Computed values

crystal	symmetry	theory	result
6H-lead(II) iodide	P3m1, trigonal	r2SCAN+rVV10	hole mass in the heaviest direction 1.38 mₑ; holes' distance to the next band at their edge 0.48 eV; electrons' least distance to the next band, among the states near their edge 0.01 eV; holes' least distance to the next band, among the states near their edge 0.08 eV; mean mass of the heavier carrier 1.15 mₑ; ratio of the heavier carrier's mean mass to the lighter one's 2.96
I6MnTl2V	Fm-3m, cubic	r2SCAN+rVV10	hole mass in the heaviest direction 3.29 mₑ; holes' distance to the next band at their edge 0.00 eV; electrons' least distance to the next band, among the states near their edge 0.94 eV; holes' least distance to the next band, among the states near their edge 0.00 eV
S4SnSr3	R3m, rhombohedral	r²SCAN	hole mass in the heaviest direction 0.25 mₑ; holes' distance to the next band at their edge 2.61 eV; electrons' least distance to the next band, among the states near their edge 0.01 eV; holes' least distance to the next band, among the states near their edge 2.48 eV; distance from the electrons' edge to the other spin's 0.00 eV; distance from the holes' edge to the other spin's 0.00 eV
BaLiP	P2_13, cubic	r2SCAN+rVV10	hole mass in the heaviest direction 1.23 mₑ; holes' distance to the next band at their edge 0.00 eV; electrons' least distance to the next band, among the states near their edge 0.00 eV; holes' least distance to the next band, among the states near their edge 0.00 eV; complexity factor of the holes 6.2